Calculated properties

## the gas-phase dissociation PhEt → C8H9 (SMILES C[CH]c1ccccc1) + H, parent molecule: ethylbenzene
B2GP-PLYP-D3(BJ)//ωB97X-D3(BJ) results
remark: not checked against measurements; spin-contaminated
bond dissociation energy at 0 K: 3.76 eV

## NO/CoSi2(111) adsorption system, bare substrate with Si-Co-Si trilayer termination, not dissociated, surface concentration 0.91E14 cm-2
r2SCAN+rVV10 results
net Bader charge on the adsorbate: -2.06 e
work function change on adsorption: 0.00 eV
magnitude of the adsorbate's Hirshfeld spin moment: 0.00 μB

## amorphous SiO2 with 4.1 OH per nm², reaction RuCpEt(CO)2 → Ru(C5H5)Et(CO)* + CO (RuCpEt(CO)2 = dicarbonyl(cyclopentadienyl)(ethyl)ruthenium) at a full inhibitor layer of (dimethylamino)trimethylsilane (bound by SiMe3(NMe2) + H* → SiC3H9* + C2H7N; 2.8 per nm²), 1.45 nm² cell
rev-vdW-DF2//r2SCAN+rVV10 results
remark: not checked against measurements; from a constrained structure, not a true saddle; one patch of a glass that a learned potential made; the slab has a lower form
transition-state energy (relative to the separated reactants): 4.37 eV
activation barrier (from the adsorbed state): 4.86 eV
shift of the transition-state energy by the inhibitor (inhibited less uninhibited surface, each at its best site): 2.96 eV

## elementary step CCHCHC* + O* → CCHCC* + OH* on Rh(211)
harmonic transition-state theory on optB88-vdW//rev-vdW-DF2 results
remark: the same calculation in rev-vdW-DF2 missed its lab check on barriers; the barrier may be too low, as DFT didn't follow the whole path
log10 of the forward rate constant in s⁻¹ (200 °C, per site at unit coverages): -2.7
log10 of the forward rate constant in s⁻¹ (300 °C, per site at unit coverages): 0.1
log10 of the forward rate constant in s⁻¹ (400 °C, per site at unit coverages): 2.1
log10 of the backward rate constant in s⁻¹ (300 °C, per site at unit coverages): 3.8